Fe5Ni6Ge, (001) film, about 10 Å thick (on the ordered crystal's own axes), with Cr for the outermost Fe | PBEsol | mean distance to the nearest neighbour: 2.446 Å | height between the outermost atoms: 9.183 Å | distance from a replaced site to the nearest atom of the rest of the film: 2.501 Å
ZrCr₆Ge₆ (space group No. 191), (101̄1) surface, film 3.8 angstroms in thickness | r2SCAN | mean distance to the nearest neighbour: 2.331 Å | distance between the film's outermost nuclei: 4.692 Å | shortest distance between two atoms: 2.126 Å
Ti3Sb (space group Pm-3m), (111) surface, 11.8 Å film | PBEsol | mean distance to the nearest neighbour: 2.788 Å | distance between the film's outermost nuclei: 10.01 Å | shortest distance between two atoms: 2.736 Å
HfSeTe (space group No. 6), nanosheet, layer count 2 | r2SCAN+D3(BJ) | mean distance to the nearest neighbour: 2.738 Å | height between the outermost atoms: 10.20 Å | mean spacing of the layers: 6.587 Å